DFT results

PBEsol on HSE06 geometries predicts that fluorine incorporated on the oxygen sublattice paired with iron incorporated on the gallium sublattice in beta-Ga$_2$O$_3$ [#12] (charge +1, spin 5/2, on the O site with 3 Ga at a mean 1.91 Å and the Ga site with 6 O at a mean 2.00 Å, about C1 symmetry, nucleus: Ga with 4 O at 1.83 to 1.86 Å, 3.35 Å from the atom with the most spin) (remark: the isotropic part lacks core polarization) has an isotropic hf interaction constant a of ⁶⁹Ga of 11.2 MHz and a dipolar hyperfine coupling T(⁶⁹Ga) (A∥ = A$_{iso}$ + 2T) of 1.05 MHz.
PBEsol on HSE06 geometries predicts that lithium incorporated on the gallium sublattice paired with a lithium interstitial in hexagonal GaN (charge +1, spin 1, about Cs symmetry, nucleus: Ga with 4 N at 1.92 to 1.94 Å, 1.94 Å from the atom with the most spin, mean of 2 alike) (remark: the isotropic part lacks core polarization) has an isotropic hf interaction constant a of ⁶⁹Ga of -35.3 MHz and a dipolar hyperfine coupling T(⁶⁹Ga) (A∥ = A$_{iso}$ + 2T) of 1.07 MHz.
HSE06 gives gallium incorporated on the tin sublattice paired with tantalum incorporated on the tin sublattice in rutile SnO$_2$ [#136] (charge +1, spin 1/2, about Cs symmetry, nucleus: Ga with 5 O at 1.94 to 2.16 Å, part of the defect, 2.16 Å from the atom with the most spin) (remark: the isotropic part lacks core polarization) an isotropic hf interaction constant a of ⁶⁹Ga of -34.9 MHz and a dipolar hyperfine coupling T(⁶⁹Ga) (A∥ = A$_{iso}$ + 2T) of 0.80 MHz.
r2SCAN on HSE06 geometries gives Rh on Ga's site in InGaZnO4 [P2/m] (Ga and Zn ordered in rows, charge -1, spin 1/2, about Cs symmetry, nucleus: Ga with 5 O at 1.92 to 1.98 Å, 3.1 Å from the atom with the most spin) (remark: the isotropic part lacks core polarization; in a test radical the isotropic part was over 25% off the all-electron value) an isotropic hf interaction constant a of ⁶⁹Ga of -14.7 MHz and a dipolar hyperfine coupling T(⁶⁹Ga) (A∥ = A$_{iso}$ + 2T) of 0.47 MHz.
PBEsol on HSE06 geometries gives tantalum incorporated on the gallium sublattice in zinc-blende GaP [#216] (charge 0, spin 1, about Td symmetry, nucleus: Ga with 4 P at 2.35 to 2.37 Å, 3.89 Å from the atom with the most spin, mean of 12 alike) (remark: the isotropic part lacks core polarization) an isotropic hf interaction constant a of ⁶⁹Ga of 98.4 MHz and a dipolar hyperfine coupling T(⁶⁹Ga) (A∥ = A$_{iso}$ + 2T) of 2.67 MHz.
r2SCAN on HSE06 geometries predicts that silicon incorporated on the arsenic sublattice paired with silicon incorporated on the arsenic sublattice in zinc-blende GaAs [#216] (charge -1, spin 1/2, about C2v symmetry, nucleus: Ga with 1 Si at 2.38 Å and 3 As at 2.46 to 2.48 Å, 2.38 Å from the atom with the most spin, mean of 4 alike) (remark: probably depends on the cell's size; the isotropic part lacks core polarization; in a test radical the isotropic part was over 25% off the all-electron value) has an isotropic hf interaction constant a of ⁶⁹Ga of -22.3 MHz and a dipolar hyperfine coupling T(⁶⁹Ga) (A∥ = A$_{iso}$ + 2T) of -0.77 MHz.